Calculations on the reaction AlH2(CH3)* → AlH2* + CH3* on Al-terminated D023-ZrAl3(110) with rev-vdW-DF2 yield an Al-C separation at the saddle point for the dissociating bond of 2.67 Å, a magnitude of the TS imaginary frequency with the slab atoms held fixed of 59 cm⁻¹, a net adsorbate charge at the transition state from Bader analysis of -1.25 e and a ZPE correction to the forward barrier of -0.03 eV. Calculations on the reaction Al(CH3CH(CH2)CH3)3* → Al(CH3CH(CH2)CH3)2* + CH3CH(CH2)CH3* on Al-terminated RuAl(100) precovered with 1.2 dmbd per nm² (1.61 nm² cell, dmbd: 2,3-dimethylbutadiene) with rev-vdW-DF2 yield an Al-C separation at the saddle point for the dissociating bond of 2.37 Å, a magnitude of the TS imaginary frequency with the slab atoms held fixed of 62 cm⁻¹, a net adsorbate charge at the transition state from Bader analysis of -0.71 e and a ZPE correction to the forward barrier of 0.02 eV. Calculations on the reaction AlH(Cp)* → AlH* + (Cp)* on Al-terminated Ni2Al3(10-11) with rev-vdW-DF2 yield an Al-C separation at the saddle point for the dissociating bond of 2.31 Å, a magnitude of the TS imaginary frequency with the slab atoms held fixed of 122 cm⁻¹, a net adsorbate charge at the transition state from Bader analysis of -2.09 e and a ZPE correction to the forward barrier of -0.05 eV. Calculations on the reaction Al(CH3)3* → Al(CH3)2* + CH3* on Mo(321) precovered with 6.3 Br per nm² (1.11 nm² cell) with rev-vdW-DF2 yield an Al-C separation at the saddle point for the dissociating bond of 2.60 Å, a magnitude of the TS imaginary frequency with the slab atoms held fixed of 46 cm⁻¹, a net adsorbate charge at the transition state from Bader analysis of -0.16 e and a ZPE correction to the forward barrier of -0.01 eV. Calculations on Al(CH$_{3}$)$_{2}$Cl* → Al(CH$_{3}$)Cl* + CH$_{3}$* on the (110) face of CoAl, Al/Co-terminated, with 6.6 CO nm⁻² preadsorbed (simulation cell of 0.91 nm² in the surface plane) with rev-vdW-DF2 (remark: the saddle has no imaginary mode on a rigid slab; the layer rearranges into a higher form than its reference, and a lower one may exist) yield an Al-C separation at the saddle point for the dissociating bond of 2.30 Å, a net adsorbate charge at the transition state from Bader analysis of 0.17 e and a ZPE correction to the forward barrier of 0.02 eV. Calculations on the elementary step AlH(CH$_{3}$)$_{2}$I* → AlH(CH$_{3}$)I* + CH$_{3}$* over Al/Cu-terminated CuAl$_{2}$(101) (θ phase) with rev-vdW-DF2 (remark: the surface itself rearranges; the barrier may be far too high, as the path may not begin at the reactant's lowest pose) yield an Al-C separation at the saddle point for the dissociating bond of 2.62 Å, a magnitude of the TS imaginary frequency with the slab atoms held fixed of 106 cm⁻¹, a net adsorbate charge at the transition state from Bader analysis of -1.08 e and a ZPE correction to the forward barrier of -0.02 eV.